Computed values

KLi3Ta4O12 (Im-3), N substituting for O, 1 in 24 by DFT-PBEsol => unit cell dimension a 7.624 Å, average nearest-neighbor distance at the 3-coordinate dopant site 2.072 Å, relative variation of the volume per atom 0.603 %
cubic Nb3W5 (Im-3m, no. 229), neutral hydrogen interstitial defect (H_i), 32-site supercell by DFT-r2SCAN => greatest distance moved by any host atom 0.061 Å
cubic barium zirconate (Pm-3m, no. 221), chromium substituting for zirconium (Cr_Zr), 1/8 substitution by r2SCAN+rVV10 => net magnetic moment of the simulation cell (spin only) 2 Bohr magnetons, highest spin moment of any atom 1.939 Bohr magnetons
tetragonal Ti2Ag3 (I4/mmm, no. 139) by PBEsol+DMFT => largest long-lived d-shell local moment in the paramagnetic state 0.660 Bohr magnetons, max. instantaneous d moment 1.792 Bohr magnetons, quasiparticle mass enhancement 1/Z 1.615
orthorhombic Cr3Co (Cmcm, no. 63), (001)-oriented surface, 8.0 Å thick by DFT-r2SCAN (remark: doubtful) => magnetic moment 0.86 μB per atom
rhombohedral Cs3K2AuAs2 (R-3m, no. 166), (11-20)-oriented surface, 6.0 Å thick by DFT-PBEsol => γ_surf 0.21 J/m^2
trigonal Ti3Cu4Ge2 (P31m, no. 157), neutral copper antisite on the titanium site (Cu_Ti), 27-site supercell by DFT-r2SCAN => mean outward displacement of first-shell atoms from the defect site -0.012 Å, greatest distance moved by any host atom 0.246 Å
K2CdSiTe4 (I-42m) by EV93 => CBM effective mass 0.42 m₀
monoclinic BaAu2Al3 (C2/m, no. 12) by PET-OMat-S (machine-learned potential) => bulk modulus 56 GPa
monoclinic Co2Ni2GeSi3 (Pm, no. 6), neutral silicon-site vacancy (V_Si) (next to 4 Co, 2 Ge and 2 Ni), 32-atom host supercell, chemical potentials taken from the elemental phases by DFT-HSE06 (remark: doubtful: it includes the strain energy of another functional's geometry) => ΔEf 3.41 eV
zircon-type ZrSiO4, magnesium substituting for silicon (Mg_Si), 1/6 substitution by DFT-PBEsol => net magnetic moment of the simulation cell (spin only) 1.998 Bohr magnetons, highest spin moment of any atom 0.241 Bohr magnetons
Ru3Ga2Al (Cmmm) by r2SCAN+SOC => theoretical energy band gap 0.00 eV
rhombohedral La2FeSnO6 (R-3, no. 148), (11-20)-oriented surface, 5.8 Å thick by r2SCAN+rVV10 (remark: not the ground state; doubtful: it includes the strain energy of another functional's geometry) => γ_surf 1.16 J/m^2
Sr5Ga9 (R-3m), K substituting for Sr (16-fold site), 1 in 10 by SOGGA (remark: doubtful: it includes the strain energy of another functional's geometry) => energy of substitution 1.33 eV
orthorhombic CoCu6Al (Pmmm, no. 47) by DFT-r2SCAN => electronic DOS in a window of about ±0.4 eV centered on the Fermi energy 0.352 states/eV per atom, highest spin moment of any atom 1.884 Bohr magnetons
tetragonal MgMnP (P4/nmm, no. 129) by optB86b-vdW => magnetic moment 0.70 μB per atom
monoclinic Sr2ZnAl3 (Cm, no. 8), (010)-oriented surface, 4.7 Å thick by PET-OMat-S (machine-learned potential) => γ_surf 0.69 J/m^2
AgBiSBr2 (Cmcm) by HSE06+D3(BJ) => theoretical widest band gap in the vicinity of the Fermi level 1.340 eV, theoretical HOMO-LUMO gap 1.340 eV
cubic Li2MgSi (F-43m, no. 216) by DFT-r2SCAN => unit cell dimension a 6.361 Å
tetragonal ZnV2O4, sodium substituting for vanadium (Na_V), 1/8 substitution by DFT-r2SCAN (remark: not the ground state) => electronic DOS in a window of about ±0.4 eV centered on the Fermi energy 0.337 states/eV per atom, spin polarisation in the vicinity of the Fermi level 99.96 %, net magnetic moment of the simulation cell (spin only) 12 Bohr magnetons, highest spin moment of any atom 1.558 Bohr magnetons
cubic SnSO (P213, no. 198) by DFT-PBEsol (remark: doubtful) => 589 nm extinction coefficient 0.672
orthorhombic V12AuGa3 (Pmmm, no. 47), neutral gallium-site vacancy (v_Ga) (site 2 of 2), 32-atom host supercell, chemical potentials taken from the elemental phases by DFT-HSE06 (remark: doubtful: it includes the strain energy of another functional's geometry) => ΔEf 4.04 eV
orthorhombic CaCoGa4 (Pmma, no. 51), (001)-oriented surface, 6.8 Å thick by DFT-PBEsol => γ_surf 1.05 J/m^2
tetragonal La8IrPt5 (I-4, no. 82) by DFT-PBEsol => electronic DOS in a window of about ±0.4 eV centered on the Fermi energy 0.870 states/eV per atom
CdCoOS, (100)-oriented film, ~11 Å thick, indexed on the ordered crystal's axes by DFT-PBEsol => unit cell dimension a 3.728 Å, unit-cell edge length b 8.380 Å, average nearest-neighbor distance 2.186 Å, z_max − z_min of the atomic positions 9.540 Å
hexagonal ScCuIn (P-62m, no. 189), (10-10)-oriented surface, 6.3 Å thick by DFT (LDA) (remark: doubtful: it includes the strain energy of another functional's geometry) => γ_surf 1.89 J/m^2
tetragonal silver indium selenide, aluminum substituting for indium (Al_In), 1/8 substitution by TM (remark: doubtful: it includes the strain energy of another functional's geometry) => energy of substitution -0.76 eV
tetragonal Ti2CO (I41/amd, no. 141), phosphorus substituting for carbon (P_C), 1/8 substitution by DFT-PBEsol => energy of substitution 1.85 eV
hexagonal Ta2PtAl3 (P63/mmc, no. 194) by BEEF-vdW => cell volume per atom 15.7 Å³/atom
scheelite-type barium molybdate (I41/a, no. 88), gadolinium substituting for molybdenum (Gd_Mo), 1/4 substitution by DFT-HSE06 => theoretical HOMO-LUMO gap 2.227 eV, net magnetic moment of the simulation cell (spin only) 4 Bohr magnetons, highest spin moment of any atom 6.772 Bohr magnetons
tetragonal WMoGe4 (P4/mmm, no. 123), (110)-oriented surface, 7.0 Å thick by r2SCAN+SOC (remark: doubtful: it includes the strain energy of another functional's geometry) => γ_surf 1.78 J/m^2
rhombohedral Ca2IrSi (R3m, no. 160), neutral iridium-site vacancy (V_Ir), 28-site supercell by HISS => electronic DOS in a window of about ±0.4 eV centered on the Fermi energy 0.576 states/eV per atom